DFT results

With r²SCAN+SOC, we obtain for the (100) face of Zn2In3 (space group #127) (film thickness 10.8 Å) a work function Φ of 4.2 eV.
Calculations on the (010) face of LaPdGaAl2 (space group #44) (film thickness 8.7 Å) with optB88-vdW yield a work function Φ of 4.0 eV.
Calculations on a (001)-oriented slab of RhPt2Bi4 (~12 Å thick, indexed on the ordered crystal's axes, outermost Bi replaced by Sb) with HSE06 hybrid DFT yield a work function Φ of 4.7 eV.
With r²SCAN+rVV10, we obtain for the (11-20) face of Co3Ni (space group #166) (film thickness 7.3 Å) a work function Φ of 4.5 eV.
With DFT (PBEsol), we obtain for the (10-10) face of Ti2Ge (space group #189) (film thickness 11.9 Å) a work function Φ of 4.0 eV.
Calculations on the (100) face of Sr2Cu3O5 (space group #65) (film thickness 7.8 Å) with BLYP yield a work function Φ of 3.8 eV.
Calculations on the (110) face of Ir5Rh4Co (space group #123) (film thickness 7.6 Å) with DFT (PBEsol) yield a work function Φ of 5.4 eV.
With DFT (PBEsol), we obtain for the (11-20) face of TiTaCN (space group #160) (film thickness 4.6 Å) a work function Φ of 4.0 eV.
Calculations on the (110) face of HfPdCu (space group #123) (film thickness 9.5 Å) with r²SCAN+SOC yield a work function Φ of 4.3 eV.
With HSE12, we obtain for the (100) face of TbNi2B2C (space group #139) (film thickness 7.0 Å) a work function Φ of 3.9 eV.
Calculations on the (0001) face of TiTa6Nb2 (space group #164) (film thickness 17.0 Å) with r²SCAN+SOC yield a work function Φ of 3.8 eV.
With r2SCAN meta-GGA, we obtain for the (11-20) surface of Pd2AgCuIn (space group R3m) (7.2 Å film) a work function Φ of 4.3 eV.
With r2SCAN meta-GGA, we obtain for the (110) surface of Ag7Cu3 (space group P4mm) (6.0 Å film) a work function Φ of 4.4 eV.
Calculations on a (100) film of SrAu2Al2 (about 9 Å thick (on the ordered crystal's own axes)) with HISS+SOC yield a work function Φ of 3.7 eV.
Calculations on the (10-10) surface of MoNi5 (space group P-62m) (15.1 Å film) with DFT (PBEsol) yield a work function Φ of 4.9 eV.
Calculations on the (010) surface of Y6C2NTe3 (space group C2/m) (11.3 Å film) with HSE06 hybrid DFT yield a work function Φ of 3.1 eV.